DFT results

r2SCAN+rVV10 gives Ba₂BePuS₅ in Cmc2₁, orthorhombic a magnetisation of 0.21 T.
DFT (r2SCAN) predicts that Zn₃NF₃ in Pm-3m, cubic has a mean Bader charge (Zn) of 1.34 e, a mean Bader charge (N) of -1.63 e and a mean Bader charge (F) of -0.80 e.
hybrid DFT (HSE06) gives SrPdUO6 in P-31c a calculated band gap of 3.08 eV.
r2SCAN+rVV10 predicts that Ag2ZnSnTe3S in Cm has a permittivity at 633 nm (ε1) of 8.6 and a permittivity at 633 nm (ε2) of 3.9.